Computed values

Compound  Space group  System  Theory  Result
rhombohedral Bi2Se3  R-3m  N on Se's site, on the 6c site with 3 Bi neighbours at a mean 2.85 Å  r²SCAN+rVV10  nitrogen Bader net charge at a total defect charge of -1 -1.35 e
ordered Mg0.75Cd0.25Te  P-43m, #215  nitrogen interstitial, ordered phase of the alloy  r²SCAN+rVV10  nitrogen Bader net charge at a total defect charge of +1 -1.43 e; nitrogen Bader net charge at a total defect charge of 0 -1.46 e; nitrogen Bader net charge at a total defect charge of -1 -1.92 e; nitrogen Bader net charge at a total defect charge of -3 -2.11 e